SnSi5C6 in P3m1, Ga substituting for Si (site 1 of 5), 1 in 15 / PBE / substitution energy 2.03 eV
beta-HgS in F-43m, Se substituting for S, 1 in 16 / PBEsol / substitution energy -0.02 eV
AlInGa2O6 in R3, Cd substituting for Al, 1 in 4 / PBEsol+D3(BJ) (remark: doubtful: it includes the strain energy of another functional's geometry) / substitution energy 7.05 eV
intermetallic BaMg₂Bi₂ in No. 164, Te_Bi, 1 in every 12 substituted / PBEsol / substitution energy -0.50 eV
hafnium tantalum carbide HfTa₂C₃ in No. 12, N_C (site 1 of 2), 1 in every 15 substituted / PBE / substitution energy -0.93 eV
sulvanite Cu₃NbSe₄, As_Se, 1 in every 16 substituted / PET-OMat-S (machine-learned potential) / substitution energy 1.35 eV
HfTeSe in No. 156, Cl_Se, 1 in every 9 substituted / PBE+D3(BJ) / substitution energy -0.30 eV
intermetallic YTi₂Ga₄ in No. 139, Si_Ga, 1 in every 16 substituted / PET-MAD-S 1.6 (machine-learned potential) / substitution energy -0.14 eV
ordered W₀.₅Mo₀.₅SeTe in No. 156, I_Se (next to 3 W), 1 in every 8 substituted / PET-OMAD-S+D3(BJ) (machine-learned potential) / substitution energy 0.98 eV
ordered Sn₀.₂₅Ge₀.₂₅Si₀.₅O₂ in No. 65, In_Ge, 1 in every 4 substituted / SevenNet-l3i5+D3(BJ) (machine-learned potential) / substitution energy 1.78 eV
AlAs in I-4m2, Ge substituting for As, under -1% of biaxial strain in the (001) plane, 1 in 27 / PBEsol (remark: doubtful) / substitution energy 1.88 eV
ordered CdS₀.₅Te₀.₂₅Se₀.₂₅ in No. 25, Cl_Se, 1 in every 4 substituted / PBEsol / substitution energy 0.30 eV
Hf₃S₅Se in No. 156, P_S (site 1 of 5), 1 in every 20 substituted / r²SCAN+D3(BJ) / substitution energy 2.87 eV
SnSi3CGe3 in Pmm2, Ga substituting for Sn, 1 in 4 / LDA (remark: doubtful: it includes the strain energy of another functional's geometry) / substitution energy -0.77 eV
B1 BaS, Br_S, 1 in every 16 substituted / PET-OMat-S (machine-learned potential) / substitution energy 0.19 eV
theta-Al₂O₃, Zr_Al (4-fold site), 1 in every 12 substituted / PBEsol (remark: doubtful: it includes the strain energy of another functional's geometry) / substitution energy 2.29 eV
cerium boride CeB₆ in No. 221, La_Ce, 1 in every 4 substituted / MACE-MPA-0 (machine-learned potential) / substitution energy -0.20 eV
intermetallic IrCuAl₂ in No. 186, Co_Ir, 1 in every 8 substituted / SevenNet-l3i5 (machine-learned potential) / substitution energy 0.84 eV
lanthanum yttrium arsenide La₃YAs₄ in No. 139, Hf_Y, 1 in every 4 substituted / MACE-MPA-0 (machine-learned potential) / substitution energy 1.45 eV
cesium silver bromide CsAgBr₂ in No. 11, Te_Br (4-fold site), 1 in every 16 substituted / PBEsol / substitution energy 1.74 eV
ordered Zr₀.₂₅Ti₀.₇₅O₂ in No. 6, Nb_Ti (site 3 of 3), 1 in every 6 substituted / LAK (remark: doubtful: it includes the strain energy of another functional's geometry) / substitution energy 2.34 eV
ordered MgS₀.₅Se₀.₅ in No. 156, Br_Se (site 1 of 2), 1 in every 8 substituted / SevenNet-l3i5 (machine-learned potential) / substitution energy 0.05 eV
ordered Sc₀.₅In₀.₂₅Ga₀.₂₅N in No. 139, Cd_Ga, 1 in every 4 substituted / SevenNet-0 (machine-learned potential) / substitution energy 1.36 eV
yttrium nickel silicide YNi₂Si₂ in No. 139, Al_Ni, 1 in every 10 substituted / PBE / substitution energy 0.66 eV
YF3 in Pm-3m, In substituting for Y, 1 in 8 / rSCAN (remark: doubtful: it includes the strain energy of another functional's geometry) / substitution energy 6.57 eV
C15 CaIr₂ in No. 227, Ni_Ir, 1 in every 16 substituted / revPBE (remark: doubtful: it includes the strain energy of another functional's geometry) / substitution energy 0.10 eV
GeSi₂N₄ in No. 122, Al_Si, 1 in every 8 substituted / PBE+D3(BJ) (remark: doubtful: it includes the strain energy of another functional's geometry) / substitution energy 1.16 eV
niobium molybdenum sulfide NbMoS₄ in No. 8, As_S (site 1 of 4), 1 in every 24 substituted / vdW-DF-cx (remark: doubtful: it includes the strain energy of another functional's geometry) / substitution energy 2.19 eV
PbSnSe₂Te in No. 160, I_Te, 1 in every 7 substituted / PET-OMAD-S (machine-learned potential) (remark: doubtful: it includes the strain energy of another functional's geometry) / substitution energy -0.71 eV
ZrNi4Zn in F-43m, Nb substituting for Zr, 1 in 4 / PBEsol / substitution energy 1.20 eV
H₂ZnSiO₄ in No. 6, Sb_Si, 1 in every 4 substituted / PET-OMat-S (machine-learned potential) / substitution energy 4.50 eV
ordered Cd₀.₅Hg₀.₅S₀.₇₅Se₀.₂₅ in No. 160, Sb_Hg (next to 3 S and 1 Se), 1 in every 8 substituted / PBE / substitution energy 1.06 eV